| compound | space group | method | net magnetic moment μ [μ_B/atom] |
|---|---|---|---|
| Ge4 In1 S4 Se6 Tl1 | I-4 | r²SCAN+rVV10 | 0.0 |
| Cs2 Pb2 Se3 | P213 | r²SCAN+rVV10 | 0.0 |
| Nb2 S3 | P-31m | PBEsol | 0.0 |
| Co3 Ga4 | Cmmm | r2SCAN | 0.0 |